Simulation summary

the (110) KRbS surface in Pnma, No. 62 (thickness t = 10.6 Å) was studied in MGGAC, where its ionization energy equals 3.20 eV.
Within r2SCAN, the (110) Cu3S2Tl surface in C2/m, No. 12 (thickness t = 10.9 Å) is found to have an ionization energy of 4.55 eV.
Within HSE06, the (100) FH3K4 surface in I4/mmm, No. 139 (thickness t = 8.2 Å) is found to have an ionization energy of 4.43 eV.
Within HISS, the (100) AuBr4Cl2CuRb2 surface in I4/mmm, No. 139 (thickness t = 3.7 Å) is found to have an ionization energy of 6.99 eV.
A 2D slab of PbSnTe2 in Amm2, No. 38 (3-layer) was studied in LDA (remark: doubtful), where its ionization energy equals 3.86 eV.
Within HSE06, the (001) BeBr3Tl surface in C2/m, No. 12 (thickness t = 10.8 Å) is found to have an ionization energy of 7.29 eV.
the (111) Ca2H6Ru surface in Fm-3m, No. 225 (thickness t = 16.4 Å) was studied in LDA, where its ionization energy equals 4.25 eV.
Within LDA, the (100) GeHgRb2Se4 surface in I-4, No. 82 (thickness t = 15.5 Å) is found to have an ionization energy of 5.40 eV.
Within PBEsol, a thin (11-20)-oriented layer of FrLuSe2 (film thickness ~8 Å, plane indexed on the ordered lattice, Cs replacing the outermost Fr atoms) is found to have an ionization energy of 4.23 eV.
the (100) ordered NaBr0.2I0.8 surface in I4/mmm, No. 139 (thickness t = 9.0 Å) was studied in r2SCAN, where its ionization energy equals 5.86 eV.
Within HSE06@PBE, the (11-20) MgS2 surface in R-3m, No. 166 (thickness t = 9.8 Å) is found to have an ionization energy of 5.64 eV.
Within LDA, the (100) MgSiTe4Tl2 surface in I-42m, No. 121 (thickness t = 12.5 Å) is found to have an ionization energy of 5.60 eV.